formula & space group & system & functional & remark & result \\
\hline
RuTi & Pm$\bar{3}$m, #221 & Ge dissolved, chemical potentials bounded by the elemental phases or spontaneous vacancy formation, competing compounds not considered & r²SCAN & this method missed its lab check; this route is in doubt & activation energy for Ru-vacancy-mediated diffusion at equilibrium under Ru-rich conditions, referenced to the most stable site 9.50 eV; Q (V_Ti mechanism, equilibrium, Ru-rich, from the most stable site) 4.84 eV; Q (V_Ru mechanism, equilibrium, Ti-rich, from the most stable site) 5.26 eV; activation energy for Ti-vacancy-mediated diffusion at equilibrium under Ti-rich conditions, referenced to the most stable site 7.39 eV \\
RuSi & Pm$\bar{3}$m, #221 & Sb dissolved, chemical potentials bounded by the elemental phases or spontaneous vacancy formation, competing compounds not considered & PBEsol on r2SCAN geometries & the same calculation in r2SCAN missed its lab check; may not be converged with the cell's size; this route is in doubt & activation energy for Ru-vacancy-mediated diffusion at equilibrium under Ru-rich conditions, referenced to the most stable site 8.16 eV; Q (V_Ru mechanism, equilibrium, Si-rich, from the most stable site) 5.40 eV \\